At the HSE06 level, monoclinic LiLuO$_2$ (space group C2/c) shows a calculated minimum direct energy gap of 5.90 eV and a D$_{calc}$ of 7.42 g/cm³.
At the r2SCAN level, hexagonal LaAuSn (space group P6$_3$/mmc) shows a volume of 26.9 Å^3/atom.
At the r2SCANh level, trigonal LiCuZnS$_2$ (space group P3m1) shows a calculated E$_g$ of 1.66 eV.
According to PBE, Li5BrCl4 (space group I4/m) has a magnetic moment of 0.00 μB/atom.
At the r2SCAN+U level, Li7Fe9O16 (space group P1) shows a volume of 11.2 Å^3/atom.
According to r2SCAN, tetragonal Mn$_2$BC$_2$ (space group I4/mmm) has a volume of 13.1 Å^3/atom.
According to HSE06, monoclinic Tl$_2$Hg$_3$Ge$_2$Te$_8$ (space group C2) has a calculated E$_g$ of 1.18 eV.
According to r2SCAN+U, tetragonal lithium manganese(III) oxide (LiMnO$_2$) (space group I4$_1$/a) has a magnetic moment of 0.00 μB/atom.